Calculations on the initial uptake of tricarbonyl(trimethylenemethane)ruthenium after the inhibitor aniline (100 Pa; a layer with a one-molecule gap in each cell wherever it stays) on bare NiSi(010), in the setting Pnma, whose b is the shortest axis versus amorphous SiO2 with 4.1 OH per nm² (precursor at 10 Pa) with transition-state theory on optB88-vdW//r2SCAN+rVV10 (no better than guessing on published processes) (remark: r2SCAN+rVV10 missed its lab check on sticking probabilities; first steps on ideal surfaces, not a film's selectivity; one patch of a glass that a learned potential made; the limits are for a further step that takes 1 s or no time; the reference surface relaxed to a lower form; the slab has a lower form; this approach missed its lab check on selectivity; uptake on NiSi(010) is rough) yield a lower limit of lg(r_NiSi(010)/r_SiO$_{2}$) at 250 °C of -3.2, a lower limit of lg(r_NiSi(010)/r_SiO$_{2}$) at 350 °C of -4.9, an upper limit of lg(R_NiSi(010)/R_SiO$_{2}$) at T = 250 °C of 0.7 and an upper limit of lg(R_NiSi(010)/R_SiO$_{2}$) at T = 350 °C of 2.5.